First-principles data

Within SOGGA, an isolated sheet of GeSeTe (+0.5% biaxial strain in its plane) is found to have a lowest zone-center optical phonon frequency (negative if imaginary) of 76.46 cm⁻¹.
cubic Hf-Fe-Pt compound HfFe4Pt in F-43m (spins tetrahedral) was studied in PBEsol, where its magnetic moment per atom equals 0.00 Bohr magnetons per atom.
tetragonal Ir8Li3HgGe4 (iridium lithium mercury germanide) in I4/mmm was studied in PBEsol (remark: without LO-TO splitting), where its highest Γ-point phonon frequency equals 447 cm⁻¹.
tetragonal MgC2 (magnesium carbide) in P42/mnm (+0.75% biaxial strain in the (110) plane) was studied in G0W0+BSE, where its lowest direct exciton binding energy equals 0.507 eV and its BSE refractive index at 589 nm equals 2.012.
tetragonal Sc-Pt-Ga compound ScPt2Ga in P4/mmm was studied in PBEsol+SOC, where its calculated E_gap equals 0.00 eV.
Within rev-vdW-DF2, rhombohedral Mn2Co3GaS8 (manganese cobalt gallium sulfide) in R-3m (remark: not the ground state) is found to have a magnetic moment per atom of 0.65 Bohr magnetons per atom.
Within PBEsol, NaBaAgHfS4 in I-4 is found to have a calculated lowest direct band-gap energy E_dir of 1.822 eV.
Within PBEsol, rhombohedral TiRuO3 (titanium ruthenium oxide) in R-3m is found to have a lowest zone-center optical phonon frequency (negative if imaginary) of -507.5 cm⁻¹.